Computed values

1. NiSi (space group Pnma), Pt-N pair (Pt on Ni's site and N off-centre on a vacant Ni site), MnP type structure, 96-site supercell: DFT-r2SCAN (remark: not checked against measurements; may include binding to the vacancy beside N; only an order of magnitude, with no vibrational entropy) log10 of the equilibrium pairing constant (the pairs' concentration over the product of the lone atoms', all per host atom, in dilute solution at 100 °C) 5.1, log10 of the equilibrium pairing constant (the pairs' concentration over the product of the lone atoms', all per host atom, in dilute solution at 400 °C) 3.0